zinc-blende boron phosphide, interstitial As atom (Asᵢ) by r²SCAN => dNN(As–B) at q = +1 1.91 Å, dNN(As–B) at q = 0 1.91 Å, dNN(As–B) at q = -1 1.92 Å